Computed values

Compound	System	Functional	Remark	¹⁷O quadrupolar coupling constant C_Q [MHz]
InGaZnO4 in a low-density amorphous state at 4.75 g/cm³	O atom (bonded to 2 In and 1 Ga; 3.14 Å from the defect) at interstitial H (charge -1; as a hydroxyl; nearest metals Ga at 2.6 Å, In at 2.9 Å, In at 3.0 Å, Ga at 3.8 Å and Zn at 3.8 Å)	LAK on r2SCAN geometries	such values missed their lab check; a learned potential made the glass; metals trap two of the electrons, and in HSE06 such forms are almost never as stable as charge +1	5.22